First-principles data

| Compound | System | Method | Remark | Infrared intensity I$_⊥$ (per cell, field perpendicular to the surface plane) [km/mol] |
|---|---|---|---|---|
| (101)-oriented alpha-cristobalite SiO$_2$ with 4.9 Q3 Si-OH surface sites per nm² | band of the antisymmetric Si-O stretch of O bonded to two Si (one mode per cell) at the reacting site before the step O-SiMe3* + ZrCp(NMe2)3 → O-Zr(C5H5)(NMe2)2* + SiMe3(NMe2) (earlier: SiMe3(NMe2) binds at O-H and loses NMe2 as HNMe2), slab model with a cell area of 1.6 nm² | r2SCAN+rVV10 | not checked against measurements | 310 |
| amorphous InGaZnO$_4$ surface carrying 6.9 × 10¹⁴ OH/cm² | band of the bend of OH bonded to Ga and In (the 3rd highest in wavenumber of 4 such; one mode per cell) at the reacting site before the step O-SiH2(NEt2)* + H2O → O-SiH2(OH)* + HNEt2 (earlier: SiH2(NEt2)2 binds at O-H and loses NEt2 as HNEt2), slab model with a cell area of 1.2 nm² | r2SCAN+rVV10 | not checked against measurements; one small patch, and a learned potential made the glass | 8.0 |
| Ru(0001)-(2×2)-O (hcp hollow, 1/4 ML) | band of the antisymmetric deformation of CH3 bonded to N (mixed with the umbrella of CH3 bonded to N; the higher in wavenumber of 2 such; 15 modes per cell) at the reacting site after the step Ti(NMe2)4 → Ti(NMe2)3* + NMe2*, slab model with a cell area of 1.0 nm² | r2SCAN+rVV10 | not checked against measurements; the product may have lower forms | 17 |
| β-Si3N4(0001) with 6.0 NH2 and 6.0 NH per nm² | band of the N-H stretch of weakly hydrogen-bonded NH bonded to two Si (one mode per cell) at the reacting site before the step N-HfCl3* + N2H4 → N-HfCl2(NHNH2)* + HCl (earlier: HfCl4 binds at N-H and loses Cl as HCl), 1.5 nm² cell | r2SCAN+rVV10 | not checked against measurements | 12 |
| otherwise pristine 2×1-reconstructed silicon (001) surface | band of the symmetric Si-H stretch of SiH2 bonded to two Ge (one mode per cell) at the reacting site before the step SiH2* → SiH* + H* (bridging neighbouring atoms of two dimers in one row (Ge and Ge)), slab model with a cell area of 2.4 nm² | r2SCAN+rVV10 | not checked against measurements | 37 |
| hydroxylated m-HfO$_2$($\bar{1}$11) surface (OH coverage: 2.3 nm⁻² terminal, 2.3 nm⁻² bridging) | band of the antisymmetric Hf-O stretch of O bonded to three Hf and Mo (mixed with the symmetric Mo-F stretch of F bonded to Hf and Mo; the 2nd highest in wavenumber of 3 such; one mode per cell) at the reacting site after the step O-MoF5* + H2O → O-MoF4(OH)* + HF (earlier: MoF6 binds at O-H and loses F as HF), slab model with a cell area of 1.3 nm² | r2SCAN+rVV10 | not checked against measurements; other bonds also changed, which the equation doesn't show; the product may have lower forms | 1.7 |
| clean Mo(110) surface | band of the antisymmetric C-H stretch of CH3 bonded to C (one mode per cell) at the reacting site before the step Et* → CH2=CH2* + H* (earlier: Et is adsorbed alone), slab model with a cell area of 1.1 nm² | r2SCAN+rVV10 | not checked against measurements | 0.0 |
| hydroxylated (0001) surface of α-Al$_2$O$_3$ at a bridging OH coverage of 15.3 nm⁻² | band of the bend of OH bonded to two Al (the higher in wavenumber of 2 such; one mode per cell) at the reacting site after the step O-H* + RuCp2 → O-Ru(C5H5)* + CpH, slab model with a cell area of 1.4 nm² | rev-vdW-DF2 | not checked against measurements; the product may have lower forms; less sure, as it couples to atoms that were held | 1.8 |
| clean Rh(111) surface | band of the symmetric Rh-C stretch of CH bonded to two C and Rh (mixed with the skeletal bend at CH bonded to two C and Rh; 2 modes per cell) at the reacting site after the step RuCp2 → Ru(C5H5)* + C5H5*, slab model with a cell area of 1.0 nm² | rev-vdW-DF2 | not checked against measurements; the product may have lower forms | 0.2 |